## Ru2VZr (#123)
MACE-MPA-0 (machine-learned potential) results
cell volume per atom: 15.7 A^3/atom

## LiAgSrSi2 (#119), on the lattice of SrAgCuSi2
r²SCAN results
density of electronic states g(E) within roughly 0.2 eV on either side of the Fermi level: 0.334 states/eV per atom
direction-averaged Drude plasma frequency: 4.973 eV
bare in-plane plasma frequency ω_p,ab: 4.558 eV
Drude plasma energy ħω_p along the c axis: 5.714 eV
orientationally averaged ρλ figure of merit: 14.52 10⁻¹⁶ Ω m²
ρλ figure of merit for basal-plane transport: 16.86 10⁻¹⁶ Ω m²

## Cu2InAlSe4 (I-4), +1.5% biaxial strain in the (001) plane, other dimensions held
HSE results
frequency of the lowest Γ-point optical mode (negative values denote imaginary frequencies): 60.55 cm⁻¹

## Ag4CaSrS4 (#12), on the lattice of BaCaAg4S4
r²SCAN results
frequency of the lowest Γ-point optical mode (negative values denote imaginary frequencies): 35.07 cm⁻¹

## Cs2LaBiSe4 (P2/m)
r²SCAN results
cell volume per atom: 35.4 A^3/atom

## Ga5AlP3N3 (P3m1)
PET-MAD-S 1.6 (machine-learned potential) results
E_form: -0.37 eV atom⁻¹

## CuNa2RbS2 (#139)
GW (G0W0@r2SCAN) results
calculated band gap: 3.63 eV

## Al4V2Y (#139)
r²SCAN results
ρ: 4.240 g/cm^3
average nearest-neighbor distance ⟨d_NN⟩: 2.660 Å
unit-cell edge length a: 6.720 Å
lattice constant c: 5.181 Å
mean distance between the vanadium site and the 10 closest atoms: 2.721 Å

## Sn7Si3 (R3m)
r²SCAN results
remark: without LO-TO splitting
top zone-centre optical mode: 439 cm⁻¹

## PdCuAsSe (P4/nmm)
SCAN results
remark: doubtful: it includes the strain energy of another functional's geometry
E_form: -0.11 eV atom⁻¹

## ZrTiB4 (P6/mmm), 2 + 2 superlattice
r²SCAN results
ρ: 5.372 g/cm^3
average nearest-neighbor distance ⟨d_NN⟩: 2.012 Å
unit-cell edge length a: 3.096 Å
lattice constant c: 13.58 Å
mean separation ⟨d⟩ between titanium and its 12 closest neighbors: 2.392 Å
mean separation ⟨d⟩ between zirconium and its 12 closest neighbors: 2.540 Å

## AuPdCuZr (#47)
vdW-DF-cx results
cell volume per atom: 16.3 A^3/atom

## PdMo3Se8 (#148)
SevenNet-l3i5 (machine-learned potential) results
bulk modulus B_0: 117 GPa

## HgPbS2 (#31), at 1 GPa
MACE-MPA-0 (machine-learned potential) results
cell volume per atom: 28.8 A^3/atom

## HfLa2MgO6 (#146)
GGA-PBEsol results
bulk modulus B_0: 113 GPa

## ordered Zn0.5Cd0.5I2 (#17)
PET-MAD-S 1.6 (machine-learned potential) results
remark: without LO-TO splitting
top zone-centre optical mode: 188 cm⁻¹